DFT results

crystal  space group  system  theory  remark  result
non-crystalline Al2O3 layer over a non-crystalline InGa3Zn2O8 underlayer  -  O atom (bonded to 2 Al at 1.76 to 1.91 Å and 1 In at 2.11 Å; 0.9 Å into the amorphous Al2O3 from the interface) in a stack  r2SCAN ΔSCF on HSE06 geometries  atoms' shifts narrowly missed their lab check; one small model of the interface  core-level O 1s binding-energy shift (relative to the mean line inside the amorphous Al2O3) -0.39 eV
a-GaZnO (Ga:Zn = 1:1)  -  O atom (of a hydroxyl; neighbours Ga at 1.87 Å (which has 4 O), Zn at 2.04 Å (4 O); H at 0.967 Å; 0.97 Å from the defect) at an O vacancy holding two H (charge +2; as one H on metal and a hydroxyl; the missing O was bonded to 2 Ga and 1 Zn; nearest metals Zn at 1.7 Å, Ga at 1.8 Å, Ga at 3.0 Å, Ga at 3.1 Å and Ga at 3.6 Å)  LAK ΔSCF on r2SCAN geometries  a learned potential made the glass; includes a lasting rearrangement of the glass; without the cell's charged background, about 0.2 eV higher per unit of positive charge  core-level O 1s binding-energy shift (relative to its element's mean in the defect-free film) 1.68 eV
monoclinic HfO2  P21/c  Ca-on-Hf substitution adjacent to a W-on-Hf substitution, charge 0, atom: O with 1 W at 1.83 Å, 1 Hf at 2.19 Å and 1 Ca at 2.42 Å, 1.8 Å from the defect  r2SCAN ΔSCF  such values missed their lab check  core-level O 1s binding-energy shift (relative to the same site in the perfect crystal) 0.67 eV; core-level O 1s binding-energy shift (relative to the mean over O's sites in the perfect crystal) 0.43 eV; initial-state part of the O 1s shift (relative to the same site in the perfect crystal) 1.14 eV; final-state (screening) part of the O 1s shift (relative to the same site in the perfect crystal) -0.47 eV
amorphous In-Ga-Zn oxide (In:Ga:Zn = 1:4:1)  -  O atom (of those within 4 Å) whose 1s level changes most at an O vacancy holding two H (charge 0)  HSE06 ΔSCF on r2SCAN geometries  not checked against measurements; a learned potential made the glass; some sites include a lasting rearrangement of the glass  core-level O 1s binding-energy shift (relative to its element's mean in the defect-free film, mean over 8 sites) 0.13 eV; core-level O 1s binding-energy shift (relative to its element's mean in the defect-free film, lowest of 8 sites) -0.76 eV; core-level O 1s binding-energy shift (relative to its element's mean in the defect-free film, highest of 8 sites) 0.92 eV; scatter (1σ) of the core-level O 1s binding-energy shift (over 8 sites) 0.57 eV
amorphous In-Zn oxide (In:Zn = 1:1)  -  O atom (of those within 4 Å) whose 1s level changes most at an O vacancy (charge 0)  LAK ΔSCF on r2SCAN geometries  not checked against measurements; a learned potential made the glass; some sites may ionize in a larger cell; some sites aren't minima in HSE06; some sites include a lasting rearrangement of the glass  core-level O 1s binding-energy shift (relative to its element's mean in the defect-free film, mean over 25 sites) -0.05 eV; core-level O 1s binding-energy shift (relative to its element's mean in the defect-free film, lowest of 25 sites) -0.52 eV; core-level O 1s binding-energy shift (relative to its element's mean in the defect-free film, highest of 25 sites) 0.67 eV; scatter (1σ) of the core-level O 1s binding-energy shift (over 25 sites) 0.29 eV; core-level O 1s binding-energy shift (relative to its element's mean in the defect-free film, mean over the 10 sites where it's bonded to 2 In and 2 Zn) -0.04 eV; core-level O 1s binding-energy shift (relative to its element's mean in the defect-free film, mean over the 3 sites where it's bonded to 3 In and 1 Zn) 0.04 eV
amorphous HfO2 film on a monolayer of WSe2  -  O atom (bonded to 3 Hf at 2.03 to 2.18 Å; 2.7 Å from the defect's centre; 6.3 Å into the amorphous HfO2 from the other interface) at interstitial H (charge -1; 6.6 Å into the amorphous HfO2 from the interface) in a stack  PBEsol ΔSCF on HSE06+D3(BJ) geometries  atoms' shifts narrowly missed their lab check; one small model of the interface; includes a wider rearrangement of the stack  core-level O 1s binding-energy shift (relative to the mean line inside the amorphous HfO2 without the defect) -0.09 eV; initial-state part of the O 1s shift (relative to the mean line inside the amorphous HfO2 without the defect) -0.11 eV; final-state (screening) part of the O 1s shift (relative to the mean line inside the amorphous HfO2 without the defect) 0.02 eV
a-InZnO (In:Zn = 1:2)  -  O atom (neighbours Zn at 1.97 Å (which has 5 O), Zn at 2.03 Å (4 O), Zn at 2.04 Å (4 O), Zn at 2.06 Å (4 O), Zn at 2.50 Å (5 O); 2.85 Å from the defect) at an O vacancy holding one H (charge -1; as H on metal; the missing O was bonded to 4 Zn; nearest metals Zn at 1.7 Å, Zn at 1.8 Å, Zn at 2.3 Å, Zn at 3.2 Å and Zn at 3.4 Å)  HSE06 ΔSCF on r2SCAN geometries  not checked against measurements; a learned potential made the glass; it may ionize in a larger cell; metals trap two of the electrons, and in HSE06 such forms are almost never as stable as charge +1; includes a lasting rearrangement of the glass; without the cell's charged background, about 0.2 eV higher per unit of positive charge  core-level O 1s binding-energy shift (relative to its element's mean in the defect-free film) 0.15 eV
amorphous HfO2 film on a monolayer of WS2  -  O atom (bonded to 2 Hf at 1.97 to 1.98 Å with an angle of 102°; 0.0 Å from the defect's centre; 1.2 Å into the amorphous HfO2 from the interface) at an O dangling bond (backed by two Hf) (charge -1; 1.2 Å into the amorphous HfO2 from the interface) in a stack  HSE06 ΔSCF on HSE06+D3(BJ) geometries  atoms' shifts narrowly missed their lab check; one small model of the interface  core-level O 1s binding-energy shift (relative to the mean line inside the amorphous HfO2 without the defect) -1.61 eV